Simulation summary

1. periodic (001) heterostructure of alternating B1-phase MgO and ZnO layers, P4/mmm phase, 3/1 cation-layer periodicity, no external stress: HSE06 on r²SCAN+rVV10 geometries (remark: not checked against measurements) calculated band gap E$_{g}$ 4.59 eV